Calculated properties

SmAsO4 [I41/a]; DFT (r2SCAN); rms displacement at 298 K (Sm, c) 0.061 Å; rms displacement at 298 K (Sm, perpendicular to c) 0.065 Å; rms displacement at 298 K (As, c) 0.063 Å; rms displacement at 298 K (As, perpendicular to c) 0.056 Å; rms displacement at 298 K (O, c) 0.080 Å; rms displacement at 298 K (O, perpendicular to c) 0.080 Å
RbVF$_4$·2H$_2$O [C2/c]; r²SCAN+U; rms displacement at 298 K (Rb, a) 0.181 Å; rms displacement at 298 K (Rb, b) 0.143 Å; rms displacement at 298 K (Rb, c) 0.210 Å; rms displacement at 298 K (V, a) 0.106 Å; rms displacement at 298 K (V, b) 0.127 Å; rms displacement at 298 K (V, c) 0.119 Å
calcium aluminum vanadium oxide Ca$_2$AlVO$_5$ [Cm]; r²SCAN+U; rms displacement at 298 K (V, a) 0.055 Å; rms displacement at 298 K (V, b) 0.068 Å; rms displacement at 298 K (V, c) 0.056 Å; rms displacement at 298 K (O, a) 0.085 Å; rms displacement at 298 K (O, b) 0.082 Å; rms displacement at 298 K (O, c) 0.092 Å
GeSiO$_4$ [I$\bar{4}$]; DFT (r2SCAN); rms displacement at 298 K (Ge, c) 0.088 Å; rms displacement at 298 K (Ge, perpendicular to c) 0.087 Å; rms displacement at 298 K (Si, c) 0.087 Å; rms displacement at 298 K (Si, perpendicular to c) 0.088 Å; rms displacement at 298 K (O, c) 0.123 Å; rms displacement at 298 K (O, perpendicular to c) 0.110 Å